First-principles data

MnNi2Zn (P4/mmm), Ti substituting for Mn, 1 in 8 / PBEsol / unit-cell edge length a 3.771 angstrom / unit-cell parameter c 3.284 angstrom / average of the 12 shortest interatomic distances from the doping site 2.566 angstrom / per-atom volume change ΔV/V<sub>0</sub> 0.644 %
monoclinic YSc<sub>2</sub>AlN<sub>4</sub> (C2/m), neutral vacancy on the Sc sublattice (V<sub>Sc</sub>), 32-atom cell, from the pure elements / rev-vdW-DF2 (remark: doubtful: it includes the strain energy of another functional's geometry) / ΔE<sub>f</sub> 8.85 eV
orthorhombic Cd<sub>2</sub>Hg<sub>2</sub>STe<sub>3</sub> (Pmm2), P-for-Te substitution (P<sub>Te</sub>) (site 1 of 3), 1 in 12 / r2SCAN / unit-cell edge length a 4.502 angstrom / cell parameter along the b axis 4.471 angstrom / unit-cell parameter c 12.71 angstrom / average of the 4 shortest interatomic distances from the doping site 2.491 angstrom / per-atom volume change ΔV/V<sub>0</sub> -2.301 %
hexagonal Pd<sub>6</sub>Sn<sub>2</sub>Te (P-62m), Fe-for-Pd substitution (Fe<sub>Pd</sub>) (13-fold site), 1 in 18 / r²SCAN+rVV10 (remark: doubtful: it includes the strain energy of another functional's geometry) / ΔE<sub>sub</sub> 1.54 eV
tetragonal Hf<sub>2</sub>Ir<sub>2</sub>CoNiAl<sub>2</sub> (P-4m2), Pt-for-Ir substitution (Pt<sub>Ir</sub>) (site 1 of 2), 1 in 8 / optPBE-vdW (remark: doubtful) / net spin magnetic moment per cell 4.649 μ_B
(010)-oriented monoclinic Ga<sub>2</sub>PSb surface (Cm), 10.2 Å film / r²SCAN+D3(BJ) / surface energy σ 0.77 J/m2
monoclinic Hf<sub>3</sub>Cu<sub>2</sub>Al<sub>7</sub> (C2/m), Ag-for-Cu substitution (Ag<sub>Cu</sub>), 1 in 6 / r2SCAN / ΔE<sub>sub</sub> 0.77 eV
orthorhombic Zr<sub>3</sub>GaN (Cmcm) / EV93 / DOS within ~0.4 eV of E<sub>F</sub> 0.588 states/eV per atom
tetragonal Ba<sub>2</sub>GaBi<sub>5</sub> (I4mm), neutral vacancy on the Ga sublattice (V<sub>Ga</sub>), 32-atom cell, from the pure elements / HSE06 (remark: doubtful: it includes the strain energy of another functional's geometry) / ΔE<sub>f</sub> -0.02 eV
Co3Pt13 (Amm2), neutral Pt-on-Co antisite (next to 2 Co and 10 Pt), 32-atom cell / PBEsol / DOS within ~0.4 eV of E<sub>F</sub> 1.395 states/eV per atom / degree of spin polarisation around E<sub>F</sub> -26.89 % / net spin magnetic moment per cell 17.7 μ_B / highest spin magnetic moment among all atomic sites 2.110 μ_B
trigonal Ba<sub>3</sub>Fe<sub>2</sub>ZnO<sub>9</sub> (P-3m1) / HSE06 / calculated energy gap 0.00 eV
tetragonal BaBr<sub>2</sub>F<sub>8</sub> (I-4) / HSE06 / calculated widest band gap in the vicinity of the Fermi level 5.458 eV / calculated energy gap between occupied and unoccupied states 5.458 eV